DFT results

According to transition-state theory on r2SCAN+rVV10 (no better than guessing on published processes), the initial uptake of Co(CO)3(NO) with no inhibitor on clean Co(0001) surface versus an a-SiO2 surface with 4.1 OH groups per nm² (precursor at 10 Pa) (remark: this method missed its lab check on sticking probabilities; first steps on ideal surfaces, not a film's selectivity; one patch of a glass that a learned potential made; the slab has a lower form; this approach missed its lab check on selectivity; uptake on Co(0001) may be too high) has a log10 of the uptake rate ratio of Co(0001) to SiO2 at 150 °C of 14.7, a log10 of the uptake rate ratio of Co(0001) to SiO2 at 250 °C of 12.6 and a log10 of the uptake rate ratio of Co(0001) to SiO2 at 350 °C of 11.0.